Calculated properties

r²SCAN with spin–orbit coupling + Boltzmann transport with a constant mean free path gives Sc2RuIn (#123) (geometry optimized at the r²SCAN level) (remark: the same calculation in r2SCAN missed its lab check) a weak-field ordinary Hall coefficient at 295 K with the magnetic field along the a axis of 2.86 ×10⁻¹⁰ m³/C, an ordinary Hall resistivity per unit field ρ_H/B at 295 K for weak B along c (negative for electron-like conduction) of 9.46 ×10⁻¹⁰ m³/C and a 295 K ordinary Hall coeff. (low field, avg. over directions, − for electrons, + for holes) of 5.06 ×10⁻¹⁰ m³/C.

B2GP-PLYP-D3(BJ)//ωB97X-D3(BJ) gives the dissociative attachment process e + NH2OH → H + HONH⁻ in the gas phase (parent molecule: hydroxylamine) (remark: not checked against measurements) a thermochemical onset at 0 K of 3.49 eV.